DFT results

[AM05] Y2GaInN4 (I-4m2), on the lattice of Y2ScInN4: electron band mass = 0.14 m₀
[GGA-PBE] CdZn3Te4 (P3m1): electron band mass = 0.07 m₀
[revPBE+D3] Zn₃Cd₃MgO₇ (Cm, #8), +1.6% [001] uniaxial strain, lateral dimensions fixed: electron band mass = 0.12 m₀
[LDA] SrCa2F6 (I4/mmm), -1% biaxial strain in the (001) plane: electron band mass = 0.58 m₀
[LDA] AlYLa₂O₆ (C2/m, #12): electron band mass = 1.20 m₀
[PBEsol+D3] Be₃Cd₃SSe₅ (P3m1, #156), (0001) biaxial strain, ε = -1.5%: electron band mass = 0.14 m₀
[GGA-PBEsol] zinc-blende CuCl: electron band mass = 0.20 m₀ [experiment: electron mass = 0.41 m_e]
[r2SCAN+rVV10] Al₄TeSeS₂ (P3m1, #156): electron band mass = 0.77 m₀
[r²SCAN] GeC3O8 (C2), +3% uniaxial strain along [100], other dimensions held: electron band mass = 0.87 m₀
[GGA-PBE] SnHfO₄ (P2₁/m, #11): electron band mass = 0.38 m₀
[GGA-PBE] monoclinic WO₃ (P2₁/c, #14): electron band mass = 0.50 m₀ [experiment: electron mass = 0.9 m_e (298 K, approximate value)]
[GGA-PBEsol] SnPb₄Te₅ (I4/mmm, #139): electron band mass = 0.12 m₀
[mBJ] ZnGeTi₂O₆ (R3, #146) (remark: doubtful): electron band mass = 3.18 m₀
[optB88-vdW] alpha-SnSe (Pnma), +1% uniaxial strain along [100] (remark: doubtful: the k-points may have missed a band edge, or a crossing of bands): electron band mass = 0.22 m₀
[LAK] AuLiI₄ (P2₁/c, #14): electron band mass = 0.56 m₀
[WC] GaAl2P3 (P3m1), on the lattice of GaAl2As3: electron band mass = 0.10 m₀